Simulation summary

With PBEsol+DMFT, we obtain for a (11-20)-oriented surface of C1 Cr1 N1 Nb1 (space group R3m) (9.2 Å thick) a largest long-lived d-shell local moment in the paramagnetic state of 1.414 μB and a max. instantaneous d moment of 2.271 μB. Calculations on a (10-10)-oriented surface of Al3 Cr1 La2 (space group P6_3/mmc) (4.9 Å thick) with PBEsol+DMFT yield a largest long-lived d-shell local moment in the paramagnetic state of 4.008 μB and a max. instantaneous d moment of 4.153 μB. Calculations on Ba2 Co1 Mn2 Ni1 P4 (space group C222) with PBEsol+DMFT yield a largest long-lived d-shell local moment in the paramagnetic state of 0.459 μB, a max. instantaneous d moment of 2.029 μB and a ratio of the quasiparticle effective mass to the band mass of 1.377. Calculations on a (001)-oriented surface of Ag1 O2 Pd1 (space group P2/m) (19.6 Å thick) with PBEsol+DMFT yield a largest long-lived d-shell local moment in the paramagnetic state of 0.517 μB, a max. instantaneous d moment of 1.175 μB and a ratio of the quasiparticle effective mass to the band mass of 1.619.